First-principles data

cubic RbReF6 in Fm-3m, cubic | PBEsol+SOC | largest spin moment on one atom 1.429 μB | largest orbital moment on one atom, in size 0.732 μB